First-principles data

| Compound | Symmetry | System | Functional | Remark | Result |
|---|---|---|---|---|---|
| AgCd2AlTe4 | I-42m, no. 121 | Mg-on-Al substitution | a hydrogen-like model (on r2SCAN+rVV10's band mass) | a hydrogen-like estimate | defect's acceptor level, above the valence-band top 0.06 eV; defect's deepest level, from the nearer band edge 0.06 eV |
| Mg2Cd2Te3Se | C2 | (30-1) surface | r2SCAN+rVV10 | - | surface energy 0.5 J/m² |
| CaHf4N6 | Cmcm, no. 63 | - | HSE06 hybrid DFT | - | computed least direct gap 1.54 eV; computed band gap with spin-orbit coupling 1.54 eV |
| ordered Ta0.5Nb0.5C | R-3m, no. 166 | single bismuth impurity atom | r2SCAN meta-GGA | - | heat of solution of Bi 6.21 eV; heat of solution of Bi at saturation 6.21 eV; change of volume by one atom of Bi 9.9 Å³ |
| LiSnTe2 | R-3m | - | r2SCAN meta-GGA | - | volume 28 Å³ per atom |
| Fe3AuN | Pm-3m | - | r2SCAN meta-GGA | - | largest atomic moment 2.58 μB; magnetisation 1.62 T; size of the spin polarisation at Fermi level 71 %; lead of parallel spins over the best other order 10 meV per magnetic atom |
| Hg2CdTe2S | Cmc21, no. 36 | - | r2SCAN+rVV10 | - | flatness of the equilibrium shape 1.18; share of the equilibrium shape on its main form of face 40 %; mean surface energy of the equilibrium shape 0.308 J/m²; formation energy of a 5 nm particle -0.232 eV per atom |
| Sr2YAg5S6 | C2/m, no. 12 | (31-1) face | r2SCAN meta-GGA | - | ionization potential 4.8 eV |